- Pb7SnS4Se4 (space group Cmmm, No. 65), under biaxial strain of -1.5% in the (100) plane: PBE0 calculated band gap Eg 0.00 eV